According to optB88-vdW//rev-vdW-DF2, the reaction Ir(MeCp)(chd)* + O* → Ir(cyclo[C(CH2)CHCHCHCH])(chd)* + OH* on Ir(111) (chd: 1,3-cyclohexadiene) (remark: this method puts whole depositions too far uphill) has a reaction energy relative to isolated adsorbed species, without coadsorbate interactions of -2.37 eV.